DFT results

the intrinsic stacking fault on (111) in a random fcc Al0.917Cu0.083 alloy, without segregation / DFT (r2SCAN) (remark: rough) / fault-normal expansion: 0.04 Å
gaseous Fe(CO)3, name: tricarbonyliron / B2GP-PLYP-D3(BJ)//ωB97X-D3(BJ) (remark: not checked against measurements; spin-contaminated; a ground state's spin is unsure) / adiabatic electron affinity (EA_a): 1.48 eV
a-InGaZnO4 surface, OH coverage 6.9 nm⁻², etch step *In + *OH + HF(g) + H2O(g) → *In-F + H2O(g) + H2O(g) (HF turning OH into H2O, with H2O as the proton's relay, with its F going to In), surface area of 1.16 nm² per cell / ωB97M-V//r2SCAN+rVV10 (remark: not checked against measurements; a barrierless path may exist; a higher saddle may lie on the way; one patch of a glass that a learned potential made; the saddle covers only a later part of the step; the saddle covers only part of the step; the surface is metastable, as it has a lower form) / E_TS − E_products(ads): 0.22 eV
SiO2 on Si(001) (model 3), O atom (bonded to 2 Si at 1.65 to 1.66 Å with an angle of 156°; 1.9 Å from the defect's centre; at the interface) at a Si vacancy (charge 0; 0.6 Å into the Si from the interface) in a stack / r2SCAN ΔSCF on HSE06 geometries (remark: atoms' shifts narrowly missed their lab check; one small model of the interface; includes a wider rearrangement of the stack; atoms move off their sites) / ΔBE (O 1s, same atom, with defect minus without): 0.12 eV
GaAs, vacancy–Si complex (V_As–Si_As), charge 0, atom: Si with 4 Ga at 2.34 to 2.41 Å, part of the defect / HSE06 ΔSCF on r2SCAN geometries (remark: such values missed their lab check; one k-point can split like atoms by about 0.3 eV; the frozen core may make Si's shifts 10 to 20% too large) / Si 2p XPS chemical shift vs. Si on the Ga site (q = +1): -2.61 eV
amorphous phase of In-Ga-Zn-O with 10:1:1 cation stoichiometry, In atom (with a share of the trapped electrons; neighbours O at 2.08, 2.17, 2.19 and 2.20 Å; nearest metal In at 2.92 Å; 2.45 Å from the defect) at an O vacancy holding one H (charge -1; as H on metal; the missing O was bonded to 4 In; nearest metals In at 2.2 Å, In at 2.4 Å, In at 2.5 Å, In at 2.6 Å and In at 2.6 Å) / r2SCAN ΔSCF (remark: not checked against measurements; a learned potential made the glass; it may ionize in a larger cell; metals trap two of the electrons, and in HSE06 such forms are almost never as stable as charge +1; without the cell's charged background, about 0.2 eV higher per unit of positive charge) / ΔE_B(In 3d) with respect to the pristine-film In average: -0.28 eV
ZnS (space group F-43m), slip by 1/2[1-10] on (111), in the shuffle set, with 2×10²⁰ free holes per cm³ / DFT (r2SCAN) (remark: not checked against measurements) / γ_us (normal and lateral relaxation): 849 mJ/m² / fractional slip displacement at the energy maximum, with lateral as well as normal relaxation: 0.5
the gas-phase dissociative ionization e⁻ + Ni(CO)2(PF3) → Ni(CO)(PF3) + CO⁺ + 2 e⁻ / r2SCAN-D4//ωB97X-D3(BJ) (remark: not checked against measurements) / thermodynamic threshold (T = 0 K): 15.70 eV